First-principles data

Crystal; Symmetry; System; Method; Remark; Result
Mo; No. 229; P_i defect, energetically preferred site, P with 6 neighboring Mo; r²SCAN; -; "shortest P-Mo distance 2.16 Å; distance of P from the nearest ideal Mo site 1.58 Å"
Sc-substituted polar orthorhombic ZrO2 with Sc on 6.25% of cation sites and 1.56% of the O sites vacant to compensate it; -; (111) film, ε_xx = ε_yy = -3%, single SQS cell (Zr30Sc2O63); r2SCAN+rVV10; -; "density 6.074 g/cm³; effective polar phonon frequency 316 cm-1"
HfF4(100); -; reaction Hf* + 4 F* + CH3SH(g) → Hf vacancy + HfF3(SCH3)(g) + HF(g) at a top Hf atom (originally bonded to 6 F), simulation cell with a 1.52 nm² cross-section parallel to the surface; RPBE//r2SCAN+rVV10; r2SCAN+rVV10 missed its lab check on which materials etch; overall reaction energy per atom removed 1.80 eV
As–W pair (neutral atoms, isolated); -; best candidate found for the electronic ground state; scalar-relativistic r2SCAN; -; "highest occupied orbital energy (0.8 Å apart) -4.21 eV; highest occupied orbital energy (0.9 Å apart) -4.32 eV; highest occupied orbital energy (1 Å apart) -4.45 eV; highest occupied orbital energy (1.1 Å apart) -4.05 eV; highest occupied orbital energy (1.2 Å apart) -4.39 eV; highest occupied orbital energy (1.3 Å apart) -4.26 eV"
α-cristobalite SiO2(101) with 4.9 F per nm², after adsorbing 3.7 HF per nm²; -; 1.63 nm² cell; HSE06//r2SCAN+rVV10; a rebuilt layer, which a real surface needn't reach; shift of the vacuum level from the unmodified surface (against the potential deep in the slab) 0.18 eV
Ba3Al5; No. 194; crystal structure from r2SCAN; r²SCAN; -; "product ρλ of resistivity and mean free path (constant mean free path, along a) 40.7 ×10⁻¹⁶ Ω m²; product ρλ of resistivity and mean free path (constant mean free path, along c) 25.5 ×10⁻¹⁶ Ω m²; product ρλ of resistivity and mean free path (constant mean free path, from the conductivity's mean over directions) 34.0 ×10⁻¹⁶ Ω m²"
amorphous AlN; -; reaction Al-N + NH3 → Al-NH2 + H-N of one molecule with one Al-N bond, at one 1.9 Å bond picked as typical, with the attacked Al bonded to 4 N, and the leaving N to 4 Al at angles of 112°, 116° and 121° to the bond; r2SCAN+rVV10; "this method missed its lab check on reaction energies; a learned potential made the glass; other bonds change too; the search is unsure in glasses with a metal; the attacked bond doesn't fully break"; reaction energy (from the free gas and the empty glass, negative if favourable) 1.76 eV
monoclinic (P21/c) Hf0.5Zr0.5O2; -; clamped to the polar phase's (111) plane at +3% biaxial strain, in its own lowest orientation, one quasi-random Hf16Zr16O64 cell; r2SCAN+rVV10; not checked against measurements; "mean static permittivity (at fixed strain) 20.0; static permittivity normal to the film (at fixed strain, with its long axis at about 55° to the film's normal, its twofold axis at about 55° to the film's normal and the normal within its obtuse angle) 20.2; mean optical permittivity 4.86; lowest principal static permittivity (at fixed strain) 16.4; middle principal static permittivity (at fixed strain) 20.9; highest principal static permittivity (at fixed strain) 22.6"